When aluminum impurity at the CSL Σ5 (310)[001] symmetric tilt boundary in fcc copper (solute coverage of one atom per 0.81 nm²) is calculated with RPBE (remark: only its sign in r2SCAN was checked against measurements), the Rice-Wang embrittlement energy per solute atom, signed negative for embrittlers and positive for cohesion enhancers, solute not redistributed after cleavage is 0.21 eV.
We ran RPBE on a bcc Mo bicrystal with B at its Σ3 (110) twist boundary (solute coverage of one atom per 0.84 nm²) (remark: only its sign in r2SCAN was checked against measurements) and found that its Rice-Wang strengthening energy per solute atom (positive = strengthening, negative = embrittling), solute in its most stable site on either fracture surface is -0.32 eV.
We ran DFT (PBEsol) on Zn impurity at the (10-13) symmetric tilt boundary with [1-210] tilt axis in hexagonal close-packed Ru (solute coverage of one atom per 0.67 nm²) (remark: only its sign in r2SCAN was checked against measurements) and found that its Rice-Wang embrittlement energy per solute atom, signed negative for embrittlers and positive for cohesion enhancers, solute not redistributed after cleavage is -1.07 eV.
We ran DFT (r2SCAN) on fcc Rh Σ3(111)[1-10] symmetrical tilt grain boundary with Ti solute (solute coverage of one atom per 0.75 nm²) (remark: only its sign was checked against measurements; the host has moments that may be an artifact) and found that its Rice-Wang strengthening energy per solute atom (positive = strengthening, negative = embrittling), solute in its most stable site on either fracture surface is -0.32 eV and its areal change in separation energy caused by the solute, for the most favorable site on either fracture surface is -0.07 J m-2.